Calculated properties

In$_4$Cu$_2$SbPTe$_4$ (space group C222, #21) / N12-SX / calculated minimum direct energy gap 0.728 eV